{"formula": "trigonal MnFe2Ni(11-20) slab", "sg": "P3m1", "case": "t_film = 7.3 Å", "xc": "r2SCAN", "calculated band gap [eV]": 0.0}
{"formula": "tetragonal SrReSi", "sg": "P4/nmm", "xc": "HISS", "calculated band gap [eV]": 0.0}
{"formula": "tetragonal Y5NiAu4(1 0 1) slab", "sg": "P4/mmm", "case": "t_film = 10.3 Å", "xc": "PBEsol", "calculated band gap [eV]": 0.0}
{"formula": "tetragonal Nb4GaGe(1 0 1) slab", "sg": "P4/mcc", "case": "t_film = 8.0 Å", "xc": "optB88-vdW", "calculated band gap [eV]": 0.0}